Simulation summary

| compound | symmetry | case | theory | remark | result |
|---|---|---|---|---|---|
| an isolated pair of neutral Al and Pb atoms | - | lowest electronic state found, spin-unrestricted | scalar-relativistic r²SCAN | - | expectation value of S² (0.25 Å apart) 0.75; expectation value of S² (0.3 Å apart) 0.75; expectation value of S² (0.35 Å apart) 0.75; expectation value of S² (0.4 Å apart) 0.75; expectation value of S² (0.45 Å apart) 0.75; expectation value of S² (0.5 Å apart) 0.75 |
| bare TiN(100) surface | - | reaction [C6H6N]* + Zr(NMe2)4 → NMe2* + [C6H6N]Zr(NMe2)3* (Zr(NMe2)4 = tetrakis(dimethylamido)zirconium) at a full inhibitor layer of aniline (bound by aniline → C6H6N* + ½ H2; 4.5 per nm²), less one molecule per cell,, cell footprint 1.78 nm² | rev-vdW-DF2//r²SCAN+rVV10 | not checked against measurements; a product has no bond to the surface, and might desorb; other bonds change too | reaction energy (from the separated reactants to the adsorbed products) 0.24 eV |
| diamond cubic Si | Fd-3m | Ga on Si's site next to Pt on Si's site, net spin 0 μB at charge +1 and 1 μB at charge 0 | r²SCAN | such values missed their lab check | emission width at 0 K (electron capture at charge +1) 0.05 eV; emission width at 0 K (hole capture at charge 0) 0.09 eV |
| VSi₂ | P6₂22 | isolated 0.84 nm thick (0001) slab, 4-layer slab at 300 K, current in the [112̄0] direction | PBEsol on rescaled r²SCAN geometries | not checked against measurements | ballistic conductance per width 4.87 G₀/nm; ballistic conductance per cross-sectional area 0.448 ×10¹⁵ S/m²; ratio to the bulk's ballistic conductance per area 1.04; ratio to the bulk's conductivity (at the same constant relaxation time) 1.14; share of the ballistic conductance in the majority spin channel 44 % |
| CHCHO* dissociation to C₂H₂* + O* at the (111) surface of copper | - | - | harmonic transition-state theory on r²SCAN+rVV10//rev-vdW-DF2 | the same calculation in rev-vdW-DF2 missed its lab check on barriers | log10 of the forward rate constant in s⁻¹ (200 °C) -4.3; log10 of the forward rate constant in s⁻¹ (300 °C) -1.3; log10 of the forward rate constant in s⁻¹ (400 °C) 0.8; log10 of the backward rate constant in s⁻¹ (300 °C, per site at unit coverages) 1.5 |
| monoclinic HfO₂ | P2₁/c | indium–vacancy defect pair (In_Hf–Vac_O), O site with 3 Hf ligands, mean bond length 2.08 Å, net spin moment 1 μB when the charge is 0 and 0 μB when it is -1 | HSE06 + one-dimensional multiphonon theory | one charge is never the lowest (negative U); one vibration describes it poorly; the host also self-traps holes; other routes probably dominate; such values missed their lab check badly, and real capture can be far faster | direct multiphonon capture cross-section at 300 K (hole capture at charge -1) 5.8e-23 cm²; direct multiphonon capture cross-section at 150 K (hole capture at charge -1) 4.1e-24 cm²; direct multiphonon capture cross-section at 450 K (hole capture at charge -1) 7.5e-22 cm²; direct multiphonon capture coefficient at 300 K (hole capture at charge -1) 3.8e-16 cm³/s; activation energy of the capture cross-section near 300 K (hole capture at charge -1) 0.14 eV |
| Si-N bond breaking in silicon nitride (modeled by the cluster Si(OH)₃-NH₂) by an aqueous F⁻/NH₄⁺ etchant | - | with 3 extra water molecules treated explicitly, 1 mol L⁻¹ preassembled etchant, via an associative pathway | DLPNO-CCSD(T)/CBS//B3LYP-D4 plus ωB97M-V/SMD solvation | this method missed its lab check; ωB97M-V's Si-N barriers are far below those from measured etch rates | Gibbs energy barrier at 25 °C (largest rise from the reactants or any minimum reached first) 46.0 kJ/mol; log10 of the Eyring rate per bond in s⁻¹ (25 °C, 1 mol/L of preassociated etchant) 4.7 |
| amorphous InGaZnO4 with 6.9 OH per nm² | - | Cl atom (bonded to Si, and to In of the surface) of intact adsorbed Si2Cl6, coverage 0.86 per nm² | r²SCAN ΔSCF on r²SCAN+rVV10 geometries | not checked against measurements; one small patch, and a learned potential made the glass; the surface is metastable, as it has a lower form; at best metastable, as a reacted form is lower; a bond of the surface opens | core-level Cl 2p3/2 binding-energy shift (relative to Cl bonded to Si in gaseous Si2Cl6) -1.78 eV; initial-state part of the Cl 2p3/2 shift (relative to Cl bonded to Si in gaseous Si2Cl6) -0.36 eV; final-state (screening) part of the Cl 2p3/2 shift (relative to Cl bonded to Si in gaseous Si2Cl6) -1.42 eV |
| hydrogen at the coincidence-lattice interface of copper (111) with the oxygen-terminated (0001) face of α-quartz SiO₂ | - | area per solute 0.66 nm², supercell with 4:1 surface cells, rotation angle 0°, in-plane strains in SiO₂ of 2.8% and 2.8% | GGA-PBEsol | not checked against measurements; an idealized interface, with no sites tried inside the SiO2 | segregation energy from an interstitial site in bulk Cu (negative if bound) (most stable site) -1.30 eV |
| Si0.5Ge0.5(100)-(2×1), with one H on each dimer atom | - | C atom (in C5H3F6O2; bonded to H, O and 2 C) of reacted hexafluoroacetylacetone (enol) (turned into C5H3F6O2 (with H from the slab, on Si)), coverage 0.82 per nm² | HSE06 ΔSCF on r²SCAN+rVV10 geometries | not checked against measurements; one random arrangement of the alloy; other products may be lower | core-level C 1s binding-energy shift (relative to C bonded to O and 2 C in gaseous Hhfac, 1.23, 1.43 and 1.54 Å from its heavy neighbours) -2.65 eV |
| clean W(110) surface | - | reaction MoOF4 → MoF4* + O* at a full inhibitor layer of acetylacetone (enol) (bound by Hacac → C5H7O2* + ½ H2; 2.7 per nm²), cell footprint 1.48 nm² | r²SCAN+rVV10 | not checked against measurements; from a constrained structure, not a true saddle | transition-state energy (relative to the separated reactants) 0.19 eV; shift of the transition-state energy by the inhibitor (inhibited less uninhibited surface, each at its best site) 4.46 eV |
| 4H-SiC | - | iron atom occupying a silicon lattice site (Fe_Si), 4H polytype, charge +1, spin 3/2, on the hexagonal site of Si, about C3v symmetry, nucleus: Si with 4 C at 1.87 to 1.91 Å, 3.09 Å from the atom with the most spin, mean of 6 alike | PBEsol on HSE06 geometries | the ground state is unsure; not a gapped ground state in this method | net spin on the atom (in its Voronoi cell) 0.015 electrons |